Relaxed structures from a DFT study of Ga on Al's site next to Sc on Al's site in AlN (P63mc)

They can include metastable forms, forms that only their symmetry keeps from distorting, and reference structures, such as a clean host or a free molecule. Many lattices were held, and may come from another functional. Learned potentials proposed many of the starting structures, and made any amorphous part.

A supercell with the defect (78 Al, 1 Ga, 80 N and 1 Sc atoms), relaxed in r2SCAN:
160
Lattice="-12.4285 0 0 6.2142 -5.3817 9.9579 -1.5536 13.4542 0" pbc="T T T"
Al -12.434 1.803 0.002
Al -9.312 1.804 0.001
Al -3.111 1.799 0.002
Al -10.875 4.483 -0.001
Al -7.764 4.491 0.01
Al -4.662 4.483 0
Al -1.555 4.486 0
Al -12.428 7.171 0
Al -9.317 7.172 0.009
Al -6.216 7.176 0.009
Al -3.11 7.169 0
Al -1.559 9.84 0.026
Al -10.873 9.858 -0.001
Al -7.767 9.867 -0.001
Al -4.659 9.868 -0.001
Ga -12.416 12.566 0.025
Al -9.31 12.558 0.004
Al -6.217 12.559 0.003
Al -3.131 12.566 0.027
N -7.768 -0.898 1.902
N -4.662 -0.897 1.901
N -1.564 -0.889 1.919
N -9.321 1.791 1.898
N -6.215 1.788 1.896
N -3.108 1.795 1.901
N 0 1.793 1.901
N -10.878 4.481 1.895
N -7.767 4.489 1.915
N -4.659 4.481 1.896
N -1.553 4.483 1.898
N -9.318 7.173 1.913
N -6.217 7.175 1.914
N -3.106 7.173 1.897
N 0 7.175 1.897
N -10.879 9.869 1.897
N -7.768 9.87 1.895
N -4.657 9.869 1.898
N -1.554 9.853 1.919
N -10.869 -0.893 1.975
Al -10.876 0.908 2.508
Al -7.769 0.896 2.492
Al -4.66 0.896 2.49
Al -1.555 0.902 2.499
Al -9.327 3.584 2.483
Al -6.208 3.581 2.482
Al -3.106 3.587 2.49
Al -0.002 3.588 2.491
Al -10.881 6.274 2.482
Al -7.767 6.279 2.515
Al -4.655 6.273 2.482
Al -1.553 6.277 2.487
Al -9.322 8.977 2.482
Al -6.213 8.979 2.482
Al -3.11 8.964 2.496
Al 0.002 8.966 2.498
Al -10.867 11.657 2.508
Al -7.768 11.662 2.491
Al -4.665 11.662 2.497
Al -1.563 11.655 2.494
N -9.319 -1.791 4.401
N -6.213 -1.789 4.39
N -3.106 -1.788 4.391
N -0.005 -1.796 4.395
N -7.768 0.897 4.392
N -4.656 0.894 4.388
N -1.552 0.902 4.396
N 1.548 0.901 4.401
N -9.334 3.577 4.376
N -6.201 3.575 4.374
N -3.104 3.586 4.39
N -0.002 3.588 4.391
N -7.766 6.279 4.447
N -4.646 6.271 4.374
N -1.552 6.276 4.383
N 1.541 6.272 4.374
N -9.324 8.987 4.373
N -6.211 8.988 4.374
N -3.108 8.968 4.392
N 0.002 8.969 4.395
Al -7.767 -0.896 4.984
Al -4.658 -0.898 4.982
Al -1.553 -0.893 4.982
Al 1.548 -0.896 4.979
Al -9.325 1.787 4.985
Al -6.209 1.785 4.979
Al -3.107 1.793 4.982
Al -0.002 1.798 4.987
Al -7.767 4.439 4.953
Al -4.659 4.481 4.972
Al -1.553 4.485 4.98
Al 1.552 4.484 4.977
Al -9.359 7.199 4.953
Al -6.174 7.199 4.953
Al -3.099 7.174 4.975
Al -0.005 7.174 4.979
Al -7.769 9.87 4.973
Al -4.654 9.876 4.979
Al -1.554 9.867 4.981
Al 1.551 9.873 4.985
N -7.767 4.313 6.824
N -6.066 7.263 6.826
N 2.965 7.261 6.825
N -6.216 -3.588 6.873
N -3.082 -3.555 6.874
N 0 -3.583 6.88
N 3.088 -3.56 6.881
N -7.768 -0.901 6.881
N -4.655 -0.904 6.882
N -1.548 -0.885 6.882
N 1.543 -0.896 6.881
N -6.198 1.759 6.878
N -3.106 1.792 6.882
N -0.002 1.798 6.885
N 3.093 1.76 6.882
N -4.662 4.48 6.874
N -1.554 4.483 6.882
N 1.556 4.486 6.881
N -3.076 7.18 6.87
N -0.025 7.179 6.876
Sc -7.766 6.278 7.395
Al -6.213 -1.793 7.468
Al -3.094 -1.78 7.473
Al -0.004 -1.793 7.471
Al 3.098 -1.78 7.47
Al -7.767 0.889 7.468
Al -4.65 0.884 7.474
Al -1.551 0.902 7.474
Al 1.541 0.887 7.474
Al -6.199 3.542 7.465
Al 3.093 3.543 7.468
Al -3.106 3.584 7.47
Al 0 3.588 7.473
Al -4.613 6.284 7.454
Al -1.552 6.277 7.472
Al 1.514 6.288 7.468
Al -6.182 9.013 7.454
Al -3.102 8.971 7.464
Al -0.005 8.973 7.466
Al 3.079 9.005 7.468
N -4.658 -4.43 9.348
N -4.615 6.254 9.348
N -1.554 -4.486 9.367
N 1.553 -4.484 9.368
N 4.658 -4.481 9.37
N -6.217 -1.788 9.367
N -3.1 -1.784 9.375
N -0.003 -1.794 9.373
N 3.105 -1.79 9.369
N -4.656 0.896 9.374
N -1.551 0.899 9.375
N 1.547 0.895 9.375
N 4.66 0.897 9.368
N -6.214 3.583 9.367
N -3.104 3.581 9.371
N 0.001 3.587 9.373
N 3.102 3.578 9.368
N -1.549 6.278 9.37
N 1.545 6.28 9.369
N -7.815 6.251 9.463
Al -0.001 -3.59 9.956
